{"compound": "GaIn₃Se₂S₂", "space_group": "#156", "method": "PET-MAD-S 1.6+D3(BJ) (machine-learned potential)", "Voigt–Reuss–Hill shear modulus [GPa]": 16.92, "VRH-averaged elastic modulus E [GPa]": 42.99, "single-crystal elastic constant C11 [GPa]": 79.65, "single-crystal elastic constant C12 [GPa]": 27.03, "single-crystal elastic constant C13 [GPa]": 12.71, "single-crystal elastic constant C33 [GPa]": 39.20}